Computed values

At the r2SCAN ΔSCF on r2SCAN+rVV10 geometries level, a surface Al atom (bonded to F and 3 O, and to C of the adsorbate; 1.5 Å below the adsorbate-free surface's top heavy atom) beside intact adsorbed GaMe3 on F-terminated amorphous Al2O3 (7.2 F nm⁻²) (coverage 0.90 per nm²) (remark: its lab check passed, but had no case like this; one small patch, and a learned potential made the glass; the surface is metastable, as it has a lower form; its calibration, in a metal, may not carry over; at best metastable, as a reacted form is lower; a bond of the surface opens) shows a core-level Al 2p3/2 binding energy (from the vacuum level of the adsorbate-free surface, calibrated to one measured line) of 81.93 eV.
According to PBEsol ΔSCF on r2SCAN+rVV10 geometries, an Al atom (bonded to 2 C and Cl, and to 2 Ru and Al of the surface) of intact adsorbed AlMe2Cl on bare RuAl(110) (coverage 1.00 per nm²) (remark: its lab check passed, but had no case like this; its calibration, in a metal, may not carry over; at best metastable, as a reacted form is lower) has a core-level Al 2p3/2 binding energy (from the Fermi level, calibrated to one measured line) of 72.89 eV.
According to r2SCAN ΔSCF on r2SCAN+rVV10 geometries, a surface Al atom (bonded to 3 N, and to O of the adsorbate; 0.1 Å above the adsorbate-free surface's top heavy atom; one of 2 alike) beside reacted acetylacetone (enol) (split into C5H7O2 (on Al and N) and H (on N)) on bare, unpassivated (10-10) AlN (coverage 1.08 per nm²) (remark: its lab check passed, but had no case like this; its calibration, in a metal, may not carry over; other products may be lower) has a core-level Al 2p3/2 binding energy (from the vacuum level of the adsorbate-free surface, calibrated to one measured line) of 78.02 eV.
At the RPBE ΔSCF on r2SCAN+rVV10 geometries level, a surface Al atom (bonded to 6 Ni and 4 Al, and to O of the adsorbate; level with the adsorbate-free surface's top heavy atom) beside intact adsorbed hexafluoroacetylacetone (enol) on bare, unpassivated (110) NiAl (coverage 1.08 per nm²) (remark: its lab check passed, but had no case like this; its calibration, in a metal, may not carry over) shows a core-level Al 2p3/2 binding energy (from the Fermi level, calibrated to one measured line) of 72.89 eV.
According to PBEsol ΔSCF on r2SCAN+rVV10 geometries, an Al atom (in C4H9AlO; bonded to O and C, and to 2 O of the surface) of the adsorbed product of the step O-AlMe(OiPr)* + H → O-AlMe(OCMe2)* + H2 (earlier: AlMe2(OiPr) monomer binds at O-H and loses Me as CH4) on hydroxylated α-cristobalite SiO2(101) (single silanols, 4.9 OH/nm²) (coverage 0.61 per nm²) (remark: its lab check passed, but had no case like this; its calibration, in a metal, may not carry over; the product may have lower forms) has a core-level Al 2p3/2 binding energy (from the vacuum level of the adsorbate-free surface, calibrated to one measured line) of 79.39 eV.
According to PBEsol ΔSCF on r2SCAN+rVV10 geometries, an Al atom (bonded to 3 Cl, and to O of the surface) of intact adsorbed AlCl3 on Si(100)-(2×1), with one OH and one H on each dimer, and every OH on the same side of the row (coverage 0.85 per nm²) (remark: its lab check passed, but had no case like this; its calibration, in a metal, may not carry over) has a core-level Al 2p3/2 binding energy (from the vacuum level of the adsorbate-free surface, calibrated to one measured line) of 79.40 eV.
According to PBEsol ΔSCF on r2SCAN+rVV10 geometries, an Al atom (in Al2Cl5; bonded to 3 Cl, and to 3 Cu of the surface; one of 2 alike) of reacted Al2Cl6 (split into Al2Cl5 (on Cu) and Cl (on Cu)) on bare (111)-oriented copper surface (coverage 1.14 per nm²) (remark: its lab check passed, but had no case like this; its calibration, in a metal, may not carry over; other products may be lower) has a core-level Al 2p3/2 binding energy (from the Fermi level, calibrated to one measured line) of 73.98 eV.
According to r2SCAN ΔSCF on r2SCAN+rVV10 geometries, an Al atom (in C4H10AlO; bonded to O and C, and to 3 N of the surface) of the adsorbed product of the step N-H* + AlMe2(OiPr) → N-AlMe(OiPr)* + CH4 on β-Si3N4(0001) with 6.0 NH2 and 6.0 NH per nm² (coverage 0.67 per nm²) (remark: its lab check passed, but had no case like this; its calibration, in a metal, may not carry over; the product may have lower forms) has a core-level Al 2p3/2 binding energy (from the vacuum level of the adsorbate-free surface, calibrated to one measured line) of 77.26 eV.
According to RPBE ΔSCF on r2SCAN+rVV10 geometries, a surface Al atom (bonded to 8 Al, and to 2 O of the adsorbate; 0.2 Å above the adsorbate-free surface's top heavy atom) beside reacted O2 (split into 2 × O (on Al)) on bare (111)-oriented aluminum surface (coverage 0.91 per nm²) (remark: its lab check passed, but had no case like this; other products may be lower) has a core-level Al 2p3/2 binding energy (from the Fermi level, calibrated to one measured line) of 73.58 eV and a core-level Al 2p3/2 binding-energy shift (relative to the substrate's own line) of 0.94 eV.
According to HSE06 ΔSCF on r2SCAN+rVV10 geometries, an Al atom (bonded to 2 C and Cl, and to O of the surface) of intact adsorbed AlMe2Cl on amorphous InGaZnO4 with 6.9 OH per nm² (coverage 0.86 per nm²) (remark: its lab check passed, but had no case like this; one small patch, and a learned potential made the glass; the surface is metastable, as it has a lower form; its calibration, in a metal, may not carry over; a bond of the surface opens) has a core-level Al 2p3/2 binding energy (from the vacuum level of the adsorbate-free surface, calibrated to one measured line) of 78.31 eV.
At the PBEsol ΔSCF on r2SCAN+rVV10 geometries level, an Al atom (bonded to 3 C, and to O of the surface) of intact adsorbed AlEt3 on O-terminated TiN(111) (1 ML of O on the sites of the next N layer, with H on one third of the O atoms) (coverage 1.08 per nm²) (remark: its lab check passed, but had no case like this; an idealized termination; its calibration, in a metal, may not carry over) shows a core-level Al 2p3/2 binding energy (from the Fermi level, calibrated to one measured line) of 72.50 eV.
According to PBEsol ΔSCF on r2SCAN+rVV10 geometries, an Al atom (in CH3AlCl; bonded to C and Cl, and to 3 Rh of the surface) of reacted AlMe2Cl (split into CH3AlCl (on Rh) and CH3 (on Rh)) on bare (111)-oriented rhodium surface (coverage 1.01 per nm²) (remark: its lab check passed, but had no case like this; its calibration, in a metal, may not carry over; other products may be lower) has a core-level Al 2p3/2 binding energy (from the Fermi level, calibrated to one measured line) of 72.60 eV.